First-principles data

When ZnCuRhBa (R3m, No. 160) is calculated with r²SCAN, the states at the Fermi level is 0.48 per eV per atom.
We ran r²SCAN on SnInY (P3m1, No. 156) and found that its permittivity at 633 nm (ε1) is 6.8 and its permittivity at 633 nm (ε2) is 19.
We ran r2SCAN shifted to the HSE06 gap on Mg2RhO5B (Pbam, No. 55) and found that its refractive index at 589 nm (along a) is 1.98, its refractive index at 589 nm (along b) is 1.95 and its refractive index at 589 nm (along c) is 2.11.
When Sc4GeC2S (P-6m2) is calculated with r²SCAN, the states at the Fermi level per eV per atom of its element (Sc 3d) is 0.074, the states at the Fermi level per eV per atom of its element (Ge 4s) is 0.023, the states at the Fermi level per eV per atom of its element (Ge 4p) is 0.35, the states at the Fermi level per eV per atom of its element (C 2p) is 0.008 and the states at the Fermi level per eV per atom of its element (S 3p) is 0.003.
We ran r²SCAN on Zr2Ti4In3N3 (C2/c) and found that its mean Bader basin volume (Zr) is 14.4 Å³, its mean Bader basin volume (Ti) is 10.6 Å³, its mean Bader basin volume (In) is 25.4 Å³ and its mean Bader basin volume (N) is 12.2 Å³.
We ran HSE on Ba2CaIn2Bi4 (C2/m) and found that its theoretical band gap with spin-orbit coupling is 0.00 eV.
When Pt3Pd3Rh2 (Immm, No. 71) is calculated with r²SCAN, the sizes of spin moments (with spin-orbit coupling, Rh) is 1.13 μB and the net spin moment (with spin-orbit coupling) is 4.34 μB per formula unit.
When AuNa2SbCl6 (P1, No. 1) is calculated with r2SCAN+rVV10, the mean Bader charge (Na) is 0.89 e, the mean Bader charge (Au) is 0.34 e, the mean Bader charge (Sb) is 1.67 e and the mean Bader charge (Cl) is -0.63 e.
We ran r²SCAN on Sc2Pt5Ga (Pbam) and found that its states at Fermi level with spin-orbit coupling is 0.48 per eV per atom.
We ran r2SCAN+U on Rb2GaNp3O12 (C2/m) and found that its quadrupole coupling size (Ga) is 7.23 MHz and its highest NQR line (Ga) is 3.67 MHz.
We ran r²SCAN on Sn12Pd4Y (Im-3, No. 204) and found that its states at Fermi level with spin-orbit coupling is 0.43 per eV per atom.
When Zn6NbMg (P4/mmm, No. 123) is calculated with r²SCAN, the shear modulus is 37.2 GPa, the Young's modulus is 98.9 GPa, the Poisson ratio is 0.33, the density is 6.94 g/cm³, the hydrostatic bulk modulus is 96.2 GPa and the universal anisotropy index is 4.5.
When Mo6AlGe (Pm-3) is calculated with r²SCAN, the interband ε2 (3 eV) is 25 and the interband ε2 (5 eV) is 13.
When MgPtCm2O6 (P2_1/c, No. 14) is calculated with r2SCAN shifted to the HSE06 gap, the refractive index at 589 nm (at 54° from c) is 2.28, the refractive index at 589 nm (at 19° from a) is 2.31 and the refractive index at 589 nm (along b) is 2.32.
We ran r2SCAN+rVV10 on Bi2PtRhBa (P2_1/m, No. 11) and found that its plasma frequency is 3.27 eV, its rms Fermi velocity is 4.39 ×10⁵ m/s, its resistivity times mean free path is 22.2 ×10⁻¹⁶ Ω m², its lowest plasma frequency is 1.36 eV, its highest plasma frequency is 4.19 eV and its resistivity times mean free path along best axis is 13.6 ×10⁻¹⁶ Ω m².
When Pt6Sr2GeAs (C2/m, No. 12) is calculated with r²SCAN, the reflectance (450 nm) is 51 %, the reflectance (550 nm) is 53 %, the reflectance (633 nm) is 53 % and the reflectance (650 nm) is 53 %.
When cubic RuSrO3 is calculated with r²SCAN, the mean Bader basin volume (Sr) is 15.8 Å³, the mean Bader basin volume (Ru) is 10.1 Å³ and the mean Bader basin volume (O) is 11.7 Å³.
When Ga5Al2 (C2/c) is calculated with r²SCAN, the nearest neighbours (Ga–Al) is 2.68 Å and the nearest neighbours (Ga–Ga) is 2.74 Å.
When TlZnSO4Cl (P2_1/c, No. 14) is calculated with r²SCAN, the mean electron mass is 0.90 m_e.
When SrBa2Te3 (Immm, No. 71) is calculated with r2SCAN+rVV10, the elastic constant (C11) is 58.7 GPa, the elastic constant (C12) is 9.4 GPa, the elastic constant (C13) is 32.7 GPa, the elastic constant (C22) is 81.5 GPa, the elastic constant (C23) is 9.5 GPa and the elastic constant (C33) is 59.1 GPa.
We ran r²SCAN on MgAgAsO4 (I-4, No. 82) and found that its energy of formation is -1.62 eV/atom.
When Tl2AgFeF6 (R-3) is calculated with r2SCAN+U, the volume is 16.1 Å³/atom.
When Ga3RuNi2 (P4/mmm, No. 123) is calculated with r²SCAN, the absorption of a small sphere in water (400 to 700 nm) is 20 μm²/μm³ and the absorption of a small sphere in water (700 to 1350 nm) is 6.4 μm²/μm³.
We ran r²SCAN on Ni2RhSb6 (P-31m) and found that its permittivity at 633 nm (ε1) is 8.9 and its permittivity at 633 nm (ε2) is 47.